First-principles data

crystal	space group	theory	remark	d(log moment)/d(log volume)	bulk modulus of elasticity [GPa]
TbCoGe	Pnma	r²SCAN	4f moments left out	2.84	76.2
CoRh2TeO8	Cmmm	r²SCAN+U	-	0.07	195
Y3FeIn2Al3	P-62m	r²SCAN	-	0.97	78.0
VNiRhPt	I-4m2	r²SCAN	-	6.76	245
Ca$_2$MnPt$_3$Ge$_4$	P$\bar{4}$m2	r²SCAN	-	0.57	104
Fe$_2$Ni$_2$Cu	C2/m	r²SCAN	-	0.46	185
Hf$_2$TiZn	P4/mmm	r²SCAN	-	1.65	112
CrRh$_4$CuGa$_2$	P4/mmm	r²SCAN	-	1.08	214
CoRh$_3$Al$_4$	P4/mmm	r²SCAN	-	2.87	206
Sc$_4$RhIn	F$\bar{4}$3m	r²SCAN	-	1.01	80.7
Hf$_3$Al$_2$N	P4$_1$32	r²SCAN	-	-1.81	159
Ni13Pd2	P-1	r²SCAN	-	0.66	200
NbTeSe	R3m	r²SCAN+rVV10	-	0.98	34.8
AgIr$_5$S$_8$	F$\bar{4}$3m	r²SCAN	-	0.14	133
ScCr6Ge6	Amm2	r²SCAN	-	1.82	87.2
C$_5$H$_5$CuN$_3$O$_5$	Pnma	r²SCAN+rVV10	-	0.03	32.3
Nb$_8$Fe$_2$PdSb$_4$	I$\bar{4}$2m	r²SCAN	-	1.24	150
Mg$_5$ZrPd$_4$	P4/mmm	r²SCAN	-	1.95	90.5
Ni$_7$Ge	Fm$\bar{3}$m	r²SCAN	-	1.07	210
Y$_2$MnPt$_4$Al$_3$	P$\bar{4}$m2	r²SCAN	-	0.52	134
VMoAu	C2/m	r²SCAN	-	2.86	172
Y2CrRuO7	Imma, no. 74	r²SCAN+U	-	0.68	194
Th3Co3Sb4	I-43d	r²SCAN	-	3.16	95.2
YFe2O4	C2/m	r²SCAN+U	-	0.07	159
ScCrC$_2$	P6$_3$/mmc	r²SCAN	-	3.51	189
Ti$_3$Ni$_2$RhGa$_3$	P$\bar{6}$2m	r²SCAN	-	-0.91	163
Ni$_4$Pd$_5$	Immm	r²SCAN	-	0.45	178
Y$_2$Fe$_{17}$C$_3$	R$\bar{3}$m	r²SCAN	-	0.70	152
YCoIn$_2$	Cmcm	r²SCAN	-	1.37	74.9
L12 CrNi$_3$	Pm$\bar{3}$m	r²SCAN	-	1.82	195
SrLaNiO$_4$	I4mm	r²SCAN+U	-	1.37	146
FeTiIrO$_6$	P$\bar{3}$1c	r²SCAN+U	-	0.35	190